DFT results

According to r2SCAN, the (11-20) surface of PdRh [No. 156] (6.8-Å-thick slab) has a work function of 4.68 eV.

According to optB88-vdW, the (010) surface of HfCu2S3 [No. 11] (3.6-Å-thick slab) has an ionization energy of 5.58 eV.

According to r2SCAN, CdBe3Te4 [I-42m] has a density of 5.298 g/cm³, a mean distance to the nearest neighbour of 2.506 Å, a lattice constant a of 5.906 Å, a lattice constant c of 11.68 Å and a mean distance from Be to its 4 nearest neighbours of 2.481 Å.

At the AM05 level, MnPd5As [P4/mmm] shows a density of states within about 0.4 eV of the Fermi level of 0.351 states/eV per atom, a spin polarisation near the Fermi level of 33.37 % and a largest spin moment on one atom of 3.940 μB.